Computed values

Within r²SCAN, V4GaGe (P4/mmm) (-2% biaxial strain in the (001) plane) is found to have a lowest q = 0 optical phonon frequency ν_opt (minus sign if imaginary) of 138.9 cm-1.
Y2Co2RhSn (C2/m) was studied in PET-OMat-S (machine-learned potential), where its bulk modulus K equals 116 GPa.